DFT results

BaSrGe4P4 (P2/m) | rVV10 | shear modulus (Hill average) 32.13 GPa | Young's modulus (Hill average) 77.67 GPa | energy of mixing from SrGe2P2 and BaGe2P2 in the R-3m structure 2.656 meV/atom | Poisson's ratio (Hill average) 0.209